Calculations on a Sb atom occupying a Pb lattice site (site 7 of 9) in trigonal lead germanate (Pb$_5$Ge$_3$O$_{11}$) [#143] (1-in-15 replacement) with DFT-r2SCAN yield a substitution energy of 2.03 eV. Calculations on a Sb atom occupying a Ge lattice site (site 8 of 11) in monoclinic Ge$_{11}$Si$_5$ [#8] (1-in-33 replacement) with DFT-HSE06 (remark: doubtful: it includes the strain energy of another functional's geometry) yield a substitution energy of 1.26 eV. With DFT-PBEsol, we obtain for Ir substituting for Zn in Cu2ZnGeTe4 [I-42m] (1 in 5) (remark: doubtful) a substitution energy of 1.74 eV. With DFT-r2SCAN, we obtain for a Ge atom occupying a Sn lattice site in tetragonal TiV$_5$Sn$_2$ [#115] (1-in-8 replacement) a substitution energy of -0.95 eV. With DFT-HSE06, we obtain for a Pt atom occupying an Ir lattice site in trigonal SrLaIr$_2$Ga$_2$ [#164] (1-in-8 replacement) a substitution energy of -1.02 eV. Calculations on a Fe atom occupying a Ru lattice site in L21 NbRu$_2$Al (1-in-16 replacement) with DFT (LDA) (remark: doubtful: it includes the strain energy of another functional's geometry) yield a substitution energy of 0.44 eV. Calculations on a Ta atom occupying a Zr lattice site in tetragonal Sc$_4$ZrRh$_5$ [#123] (1-in-4 replacement) with vdW-DF3-opt1 (remark: doubtful: it includes the strain energy of another functional's geometry) yield a substitution energy of 0.98 eV. With DFT-r2SCAN, we obtain for V substituting for Mn in ZrMnGe2 [P4/nmm] (1 in 8) (remark: doubtful: the reference from which the result counts may be unsound) a substitution energy of -0.71 eV. Calculations on a Ca atom occupying a Ti lattice site in Heusler TiCu$_2$Al (1-in-8 replacement) with SG4 yield a substitution energy of 0.80 eV. With DFT-PBEsol, we obtain for Pb substituting for Sn in SnGe2Si5 [Amm2] (1 in 4) a substitution energy of 0.79 eV. Calculations on Al substituting for B (next to 3 N) in B5N4As [Imm2] (1 in 25) with DFT (LDA) (remark: doubtful: it includes the strain energy of another functional's geometry) yield a substitution energy of 1.51 eV. Calculations on an In atom occupying a Cd lattice site (site 2 of 5) in orthorhombic Cd$_7$ZnS$_8$ [#38] (1-in-14 replacement) with PBEsol+D3 (remark: doubtful: it includes the strain energy of another functional's geometry) yield a substitution energy of 0.68 eV.